According to r2SCAN, orthorhombic Sr2YCu2AlO7 (#46) has an electron density-of-states effective mass of 2.2 m_e, an electron effective density of states (Nc) at room temperature of 8.2e+19 per cm³, an energy difference from the first conduction band to the next with the same spin of 0.00 eV, a m_h* of 0.61 m_e, a DOS effective mass m*_DOS (holes) of 2.2 m_e and an effective DOS N_v (T = 300 K) of 8e+19 per cm³.
According to r2SCAN+rVV10, tetragonal C4H6AgN3 (#122) has an electron density-of-states effective mass of 6.3 m_e, an electron effective density of states (Nc) at room temperature of 3.9e+20 per cm³, a spacing of the two lowest CBs of 0.00 eV, a m_h* of 5.4 m_e, a DOS effective mass m*_DOS (holes) of 8.4 m_e and an effective DOS N_v (T = 300 K) of 6.1e+20 per cm³.
At the r2SCAN+rVV10 level, monoclinic Rb2LaCeTe4 (rubidium lanthanum cerium telluride) (#10) shows an electron density-of-states effective mass of 16 m_e, an electron effective density of states (Nc) at room temperature of 1.6e+21 per cm³, an energy difference from the first conduction band to the next with the same spin of 0.00 eV, a DOS effective mass m*_DOS (holes) of 24 m_e, an effective DOS N_v (T = 300 K) of 2.9e+21 per cm³ and an E(VB) − E(VB−1) in the spin channel of the valence-band maximum of 0.80 eV.
At the r2SCAN+rVV10 level, BaIn2Se4 (Cccm) shows an electron density-of-states effective mass of 0.51 m_e, an electron effective density of states (Nc) at room temperature of 9.1e+18 per cm³, a spacing of the two lowest CBs of 0.61 eV, a m_h* of 1.2 m_e, a DOS effective mass m*_DOS (holes) of 2.5 m_e and an effective DOS N_v (T = 300 K) of 1e+20 per cm³.
According to r2SCAN+rVV10, C13H8BrI2NO (P-1) has an electron density-of-states effective mass of 7.9 m_e, an electron effective density of states (Nc) at room temperature of 5.5e+20 per cm³, a spacing of the two lowest CBs of 0.24 eV, a m_h* of 2.9 m_e, a DOS effective mass m*_DOS (holes) of 4.7 m_e and an effective DOS N_v (T = 300 K) of 2.6e+20 per cm³.
At the r2SCAN+rVV10 level, monoclinic Ga2SbOCl7 (#11) shows an electron density-of-states effective mass of 5.3 m_e, an electron effective density of states (Nc) at room temperature of 3e+20 per cm³, a spacing of the two lowest CBs of 0.00 eV, a m_h* of 3.3 m_e, a DOS effective mass m*_DOS (holes) of 4.6 m_e and an effective DOS N_v (T = 300 K) of 2.5e+20 per cm³.
According to r2SCAN+rVV10, rhombohedral Rb5K3H8 (rubidium potassium hydride) (#166) has an electron density-of-states effective mass of 0.72 m_e, an electron effective density of states (Nc) at room temperature of 1.5e+19 per cm³, a spacing of the two lowest CBs of 0.00 eV, a m_h* of 1.5 m_e, a DOS effective mass m*_DOS (holes) of 2.8 m_e and an effective DOS N_v (T = 300 K) of 1.2e+20 per cm³.
According to r2SCAN, Na2Np2VS6 (C2/m) has an electron density-of-states effective mass of 9.9 m_e, an electron effective density of states (Nc) at room temperature of 7.9e+20 per cm³, an energy difference from the first conduction band to the next with the same spin of 0.00 eV, an exchange splitting between the conduction band minima of the two spin channels of 0.88 eV, a m_h* of 7.6 m_e and a DOS effective mass m*_DOS (holes) of 4.1 m_e.
According to r2SCAN, K2Ba(NO2)4 (C2/m) has an electron density-of-states effective mass of 17 m_e, an electron effective density of states (Nc) at room temperature of 1.8e+21 per cm³, a spacing of the two lowest CBs of 0.00 eV, a m_h* of 3.6 m_e, a DOS effective mass m*_DOS (holes) of 7.6 m_e and an effective DOS N_v (T = 300 K) of 5.2e+20 per cm³.
According to r2SCAN+rVV10, monoclinic CsTl2PaBr8 (cesium thallium protactinium bromide) (#10) has an electron density-of-states effective mass of 24 m_e, an electron effective density of states (Nc) at room temperature of 3e+21 per cm³, a spacing of the two lowest CBs of 0.17 eV, a m_h* of 4.2 m_e, a DOS effective mass m*_DOS (holes) of 6.3 m_e and an effective DOS N_v (T = 300 K) of 4e+20 per cm³.
At the r2SCAN+rVV10 level, Rb6IBr5 (C2/m) shows an electron density-of-states effective mass of 0.37 m_e, an electron effective density of states (Nc) at room temperature of 5.7e+18 per cm³, a spacing of the two lowest CBs of 1.76 eV, a m_h* of 9.6 m_e, a DOS effective mass m*_DOS (holes) of 8.4 m_e and an effective DOS N_v (T = 300 K) of 6.1e+20 per cm³.
At the r2SCAN+rVV10 level, triclinic C6H2O2Cl4·3H2O (#2) shows an electron density-of-states effective mass of 1.7 m_e, an electron effective density of states (Nc) at room temperature of 5.4e+19 per cm³, a spacing of the two lowest CBs of 0.12 eV, a m_h* of 5.4 m_e, a DOS effective mass m*_DOS (holes) of 6.8 m_e and an effective DOS N_v (T = 300 K) of 4.5e+20 per cm³.
According to r2SCAN, monoclinic Sr2InRuO6 (strontium indium ruthenium oxide) (#12) has an electron density-of-states effective mass of 3.5 m_e, an electron effective density of states (Nc) at room temperature of 1.7e+20 per cm³, an energy difference from the first conduction band to the next with the same spin of 0.10 eV, a m_h* of 2.6 m_e, a DOS effective mass m*_DOS (holes) of 2.5 m_e and an effective DOS N_v (T = 300 K) of 1e+20 per cm³.
According to r2SCAN+rVV10, rhombohedral Na2SrPbCl6 (sodium strontium lead chloride) (#146) has an electron density-of-states effective mass of 1.3 m_e, an electron effective density of states (Nc) at room temperature of 3.5e+19 per cm³, a spacing of the two lowest CBs of 0.70 eV, a m_h* of 6.8 m_e, a DOS effective mass m*_DOS (holes) of 15 m_e and an effective DOS N_v (T = 300 K) of 1.4e+21 per cm³.
At the r2SCAN+rVV10 level, hexagonal NaAs4O6At (#191) shows an electron density-of-states effective mass of 0.44 m_e, an electron effective density of states (Nc) at room temperature of 7.4e+18 per cm³, a spacing of the two lowest CBs of 0.07 eV, a m_h* of 0.83 m_e, a DOS effective mass m*_DOS (holes) of 1.9 m_e and an effective DOS N_v (T = 300 K) of 6.8e+19 per cm³.
According to r2SCAN+rVV10, Rb2CoS2 (Ibam) has an electron density-of-states effective mass of 15 m_e, an electron effective density of states (Nc) at room temperature of 1.4e+21 per cm³, an energy difference from the first conduction band to the next with the same spin of 0.05 eV, a m_h* of 3.8 m_e, a DOS effective mass m*_DOS (holes) of 12 m_e and an effective DOS N_v (T = 300 K) of 1.1e+21 per cm³.
According to r2SCAN+rVV10, rhombohedral AsP3 (#160) has an electron density-of-states effective mass of 1.2 m_e, an electron effective density of states (Nc) at room temperature of 3.4e+19 per cm³, a spacing of the two lowest CBs of 0.82 eV, a m_h* of 0.52 m_e, a DOS effective mass m*_DOS (holes) of 1.5 m_e and an effective DOS N_v (T = 300 K) of 4.7e+19 per cm³.
At the r2SCAN+rVV10 level, triclinic CsPb2NpCl8 (cesium lead neptunium chloride) (#2) shows an electron density-of-states effective mass of 0.75 m_e, an electron effective density of states (Nc) at room temperature of 1.6e+19 per cm³, an energy difference from the first conduction band to the next with the same spin of 0.15 eV, an exchange splitting between the conduction band minima of the two spin channels of 0.03 eV, a m_h* of 15 m_e and a DOS effective mass m*_DOS (holes) of 11 m_e.
According to r2SCAN+rVV10, InPSe2S2 (C2) has an electron density-of-states effective mass of 0.90 m_e, an electron effective density of states (Nc) at room temperature of 2.1e+19 per cm³, a spacing of the two lowest CBs of 0.65 eV, a m_h* of 0.80 m_e, a DOS effective mass m*_DOS (holes) of 0.75 m_e and an effective DOS N_v (T = 300 K) of 1.6e+19 per cm³.
At the r2SCAN+rVV10 level, monoclinic BaAg2SiSe3S (#8) shows an electron density-of-states effective mass of 0.20 m_e, an electron effective density of states (Nc) at room temperature of 2.3e+18 per cm³, a spacing of the two lowest CBs of 1.79 eV, a m_h* of 0.46 m_e, a DOS effective mass m*_DOS (holes) of 0.46 m_e and an effective DOS N_v (T = 300 K) of 7.9e+18 per cm³.
At the r2SCAN+rVV10 level, monoclinic SnSbS2Br (#11) shows an electron density-of-states effective mass of 0.37 m_e, an electron effective density of states (Nc) at room temperature of 5.7e+18 per cm³, a spacing of the two lowest CBs of 0.93 eV, a m_h* of 1.6 m_e, a DOS effective mass m*_DOS (holes) of 3.0 m_e and an effective DOS N_v (T = 300 K) of 1.3e+20 per cm³.
At the r2SCAN level, orthorhombic KNa2NpO5 (potassium sodium neptunium oxide) (#71) shows an electron density-of-states effective mass of 37 m_e, an electron effective density of states (Nc) at room temperature of 5.7e+21 per cm³, a spacing of the two lowest CBs of 0.67 eV, a m_h* of 3.9 m_e, a DOS effective mass m*_DOS (holes) of 8.5 m_e and an effective DOS N_v (T = 300 K) of 6.2e+20 per cm³.
At the r2SCAN level, tetragonal Ce2ThO6 (cerium thorium oxide) (#139) shows an electron density-of-states effective mass of 25 m_e, an electron effective density of states (Nc) at room temperature of 3.2e+21 per cm³, a spacing of the two lowest CBs of 0.00 eV, a m_h* of 1.8 m_e, a DOS effective mass m*_DOS (holes) of 7.8 m_e and an effective DOS N_v (T = 300 K) of 5.5e+20 per cm³.
According to r2SCAN+rVV10, trigonal Cs3AcSb2O6 (#164) has an electron density-of-states effective mass of 2.8 m_e, an electron effective density of states (Nc) at room temperature of 1.1e+20 per cm³, a spacing of the two lowest CBs of 0.00 eV, a m_h* of 1.6 m_e, a DOS effective mass m*_DOS (holes) of 4.1 m_e and an effective DOS N_v (T = 300 K) of 2.1e+20 per cm³.